Simulation summary

formula; symmetry; measured; theory; formation energy [eV per atom]
ZnSc2O4; Fd-3m; -; HSEsol; -3.16
beta-tungsten disilicide; -; WSi2 (C11 tetragonal, I4/mmm): formation enthalpy -22 kcal/mol; GGA-PBEsol; -0.38